Q: What does one-shot HSE06 on r2SCAN+rVV10 orbitals and geometries give for a free-standing (111) film of 5 cation layers cut from polar orthorhombic (Pca21) Hf0.5Zr0.5O2 (polar axis c, Hf and Zr in alternate planes, with 2 × (O replaced by NH) on each face per 45 Å² cell) (remark: not checked against measurements; sensitive to the arrangement of H; the k-mesh can miss a band edge)?
A: The IP of the P+ surface is 5.36 eV, the ionization energy of the negative polar surface is 6.84 eV, the EA (positive polar face) is 1.15 eV, the χ (P⁻ surface) is 2.63 eV and the calculated band gap (counting any surface states) is 4.21 eV.

Q: What does r2SCAN-D4//ωB97X-D3(BJ) give for gaseous AlCl2(dmae) (name: dichloro(2-dimethylaminoethoxo)aluminium) (remark: not checked against measurements)?
A: The first vertical ionization energy is 9.28 eV and the adiabatic ionization potential is 8.99 eV.